Computed values

triclinic ordered GeSe0.75S0.25 (P-1), O atom occupying a S lattice site (OS), an ordered alloy by HSE06 => nearest-neighbor O-Ge distance (charge state 0) 1.99 angstrom, Δr(O) from the lattice site, q = 0 0.52 angstrom